r2SCAN+rVV10 gives K3SbS3 (P213) an elastic shear modulus of 10.8 GPa, an elastic modulus of 27.3 GPa, a ν of 0.27, a ρ_calc of 2.69 g cm⁻³, a hydrostatic bulk modulus of 19.4 GPa and a universal elastic anisotropy index of 0.02.
r2SCAN+U predicts that Mn2Ge3O8 (C2/m) has an elastic shear modulus of 57.0 GPa, an elastic modulus of 153 GPa, a ν of 0.35, a ρ_calc of 5.43 g cm⁻³, a hydrostatic bulk modulus of 161 GPa and a universal elastic anisotropy index of 3.5.
DFT (r2SCAN) predicts that Hf3CAs (Cmcm) has an elastic shear modulus of 104 GPa, an elastic modulus of 260 GPa, a ν of 0.25, a ρ_calc of 12.5 g cm⁻³, a hydrostatic bulk modulus of 169 GPa and a universal elastic anisotropy index of 0.43.
DFT (r2SCAN) predicts that NiNbP (Pnma) has an elastic shear modulus of 105 GPa, an elastic modulus of 274 GPa, a ν of 0.30, a ρ_calc of 7.86 g cm⁻³, a hydrostatic bulk modulus of 234 GPa and a universal elastic anisotropy index of 0.15.
DFT (r2SCAN) predicts that Zn2Au4Sr3 (C2/m) has an elastic shear modulus of 21.6 GPa, an elastic modulus of 57.4 GPa, a ν of 0.33, a ρ_calc of 8.89 g cm⁻³, a hydrostatic bulk modulus of 54.1 GPa and a universal elastic anisotropy index of 0.34.
r2SCAN+rVV10 gives Y2GeCl2 (P-3m1) an elastic shear modulus of 20.6 GPa, an elastic modulus of 51.0 GPa, a ν of 0.24, a ρ_calc of 4.07 g cm⁻³, a hydrostatic bulk modulus of 27.5 GPa and a universal elastic anisotropy index of 1.6.
DFT (r2SCAN) predicts that Ti2VS4 (C2/m) has an elastic shear modulus of 60.5 GPa, an elastic modulus of 145 GPa, a ν of 0.20, a ρ_calc of 3.82 g cm⁻³, a hydrostatic bulk modulus of 81.0 GPa and a universal elastic anisotropy index of 0.30.
DFT (r2SCAN) gives Ag4PtLa5 (P4/mmm) an elastic shear modulus of 15.8 GPa, an elastic modulus of 43.6 GPa, a ν of 0.38, a ρ_calc of 8.10 g cm⁻³, a hydrostatic bulk modulus of 59.6 GPa and a universal elastic anisotropy index of 0.10.
DFT (r2SCAN) predicts that TiPO4F (C2/c) has an elastic shear modulus of 55.4 GPa, an elastic modulus of 133 GPa, a ν of 0.20, a ρ_calc of 3.21 g cm⁻³, a hydrostatic bulk modulus of 52.2 GPa and a universal elastic anisotropy index of 3.3.
r2SCAN+U predicts that spinel zinc cobaltite has an elastic shear modulus of 94.4 GPa, an elastic modulus of 249 GPa, a ν of 0.32, a ρ_calc of 6.25 g cm⁻³, a hydrostatic bulk modulus of 229 GPa and a universal elastic anisotropy index of 0.36.
DFT (r2SCAN) gives Ti2CrAu (P4/mmm) an elastic shear modulus of 51.3 GPa, an elastic modulus of 137 GPa, a ν of 0.33, a ρ_calc of 9.30 g cm⁻³, a hydrostatic bulk modulus of 138 GPa and a universal elastic anisotropy index of 0.30.
DFT (r2SCAN) gives SnInSr2 (Fm-3m) an elastic shear modulus of 14.0 GPa, an elastic modulus of 36.7 GPa, a ν of 0.31, a ρ_calc of 5.11 g cm⁻³, a hydrostatic bulk modulus of 32.5 GPa and a universal elastic anisotropy index of 6.0.